Computed values

TiVI6 [P-31m], +1% uniaxial strain along [0001] by HSEsol → net spin moment 0.4 μB/atom